Computed values

* C2H2 adsorbed on hydroxylated monoclinic HfO2(-111), with 2.3 terminal OH and 2.3 bridging OH per nm², coverage 0.76 per nm², intact: RPBE-D3//r2SCAN+rVV10 (remark: not checked against measurements; a bond of the surface opens) adsorption energy (negative if bound) -0.38 eV
* SiH4 adsorbed on Si(110), with one H on each top Si atom, coverage 0.80 per nm², intact: rev-vdW-DF2//r2SCAN+rVV10 (remark: not checked against measurements) adsorption energy (negative if bound) -0.16 eV
* CoCp2 adsorbed on fluorinated α-Al2O3(0001), with 15.3 bridging F per nm², molecularly adsorbed at 0.73 per nm²: RPBE-D3//r2SCAN+rVV10 (remark: not checked against measurements) adsorption energy (negative if bound) -0.42 eV
* MoOCl4 on Mo/N-terminated β-Mo2N(001): optB88-vdW//rev-vdW-DF2 (remark: the same calculation in rev-vdW-DF2 missed its lab check; some starts fell apart, so it may be short-lived) adsorption energy E_ads (negative = bound) -6.31 eV, formation energy taking Mo(s), HCl(g), H2O(g) and H2(g) as the reference states -7.46 eV
* SiHMe3 adsorbed on Mo(110), with half a layer of O in threefold hollows (2×1), molecularly adsorbed at 0.89 per nm²: vdW-DF2 (remark: not checked against measurements; at best metastable, as a reacted form is lower in r2SCAN+rVV10) adsorption energy (negative if bound) -0.65 eV
* acetylacetone (enol) adsorbed on amorphous SiO2 with 4.1 OH per nm², molecularly adsorbed at 0.69 per nm²: ωB97M-V//r2SCAN+rVV10 (remark: the same calculation in r2SCAN+rVV10 missed its lab check; one small patch, and a learned potential made the glass; the surface is metastable, as it has a lower form) adsorption energy (negative if bound) -1.16 eV
* BH2OC(CF3)(CHC(CF3)(O)) surface species on Rh(111): optB88-vdW//rev-vdW-DF2 (remark: the same calculation in rev-vdW-DF2 missed its lab check; a bond is so stretched that an adsorbate may be little more than its pieces; some starts fell apart, so it may be short-lived) adsorption energy E_ads (negative = bound) -2.27 eV, formation energy referenced to gas-phase BH3, H2O, CH4, HF and H2 5.71 eV
* CH4 adsorbed on bare anatase TiO2(101), coverage 0.86 per nm², intact: RPA+rSE@PBEsol//r2SCAN+rVV10 (remark: this method missed its lab check) adsorption energy (negative if bound) -0.27 eV
* CH3 adsorbate on ruthenium (0001) with ethylbenzene preadsorbed at an areal density of 1.3 nm⁻², 1.59 nm² cell, PhEt: ethylbenzene: r2SCAN+rVV10//rev-vdW-DF2 (remark: the same calculation in rev-vdW-DF2 missed its lab check on clean surfaces) adsorption energy E_ads (negative = bound) -2.26 eV
* cyclo[C(CHCH3)CHCHCHCH]/CsCl-type RuSi(110) (Ru/Si termination): rev-vdW-DF2 (remark: this method missed its lab check) adsorption energy E_ads (negative = bound) -1.72 eV, E_f (vs. CH4(g), H2(g)) 6.56 eV
* AsH3 on clean TiN(100), molecularly adsorbed at 0.86 per nm²: vdW-DF2 (remark: the same calculation in r2SCAN+rVV10 missed its lab check; the program warned about an electronic state) adsorption energy (negative if bound) -0.37 eV
* CF4 adsorption complex on Si0.5Ge0.5(100)-(2x1) at an chlorine coverage of one atom per dimer atom, molecularly adsorbed at 0.82 per nm²: ωB97M-V//r2SCAN+rVV10 (remark: not checked against measurements; one random arrangement of the alloy) adsorption energy (negative if bound) -0.14 eV
* CO/NiSi2(111) (Si-terminated): r2SCAN+rVV10//rev-vdW-DF2 (remark: the same calculation in rev-vdW-DF2 missed its lab check) adsorption energy E_ads (negative = bound) -0.31 eV, E_f [CH4(g)/H2O(g)/H2(g) reference] 2.76 eV
* acetic acid adsorbed on β-Si3N4(0001) with 6.0 OH and 6.0 NH per nm², molecularly adsorbed at 0.67 per nm²: r2SCAN+rVV10 (remark: not checked against measurements; the surface is metastable, as it has a lower form) adsorption energy (negative if bound) -0.83 eV
* CH3C(CH3)O adsorbed on Si-terminated C49-TiSi2(021) (axes a < c < b): r2SCAN+rVV10//rev-vdW-DF2 (remark: the same calculation in rev-vdW-DF2 missed its lab check; the surface itself rearranges) adsorption energy E_ads (negative = bound) -1.57 eV, E_f [CH4(g)/H2O(g)/H2(g) reference] 1.66 eV
* Co(CO)3(NO) adsorbed on a free monolayer of MoS2, coverage 0.72 per nm², intact: RPBE-D3//r2SCAN+rVV10 (remark: not checked against measurements) adsorption energy (negative if bound) -0.41 eV
* HfCl4 adsorbed on fluorinated monoclinic ZrO2(-111), with 18.0 F per nm², coverage 0.75 per nm², intact: ωB97M-V//r2SCAN+rVV10 (remark: not checked against measurements; the surface is metastable, as it has a lower form; a bond of the surface opens) adsorption energy (negative if bound) -0.95 eV
* TiCl4 on clean MgO(100), molecularly adsorbed at 0.71 per nm²: rev-vdW-DF2//r2SCAN+rVV10 (remark: not checked against measurements; a bond of the surface opens) adsorption energy (negative if bound) -1.89 eV
* atomic O adsorbed on bare tetragonal SrTiO3(001), SrO-ended, adsorbate density 0.83 nm^-2: HSE06-D3//r2SCAN+rVV10 (remark: not checked against measurements; the real surface's reconstruction is left out) adsorption energy (negative if bound) -2.84 eV, adsorption energy per half O2 molecule consumed, free O2 as reference -0.13 eV
* CH3NCH2 adsorbed on Si-terminated TiSi(210) (axes b < c < a): RPBE//rev-vdW-DF2 (remark: the same calculation in rev-vdW-DF2 missed its lab check) adsorption energy E_ads (negative = bound) -0.65 eV, E_f [CH4(g)/NH3(g)/H2(g) reference] 2.67 eV
* SiCl4 on the hydroxylated (111) surface of cubic bixbyite Y2O3, 3.1 bridging OH nm⁻², molecularly adsorbed at 0.52 per nm²: r2SCAN+rVV10 (remark: not checked against measurements; at best metastable, as a reacted form is lower in r2SCAN+rVV10) adsorption energy (negative if bound) -2.07 eV
* HMe-amd adsorbed on Cu(111), HMe-amd: N,N'-dimethylacetamidine: rev-vdW-DF2 (remark: this method missed its lab check) adsorption energy E_ads (negative = bound) -1.00 eV, E_f [CH4(g)/NH3(g)/H2(g) reference] 3.55 eV
* SF4 on the bare p(2×2)-reconstructed Ge(100) surface with buckled dimers, molecularly adsorbed at 0.78 per nm²: HSE06-D3//r2SCAN+rVV10 (remark: the same calculation in r2SCAN+rVV10 missed its lab check; at best metastable, as a reacted form is lower in r2SCAN+rVV10) adsorption energy (negative if bound) -0.42 eV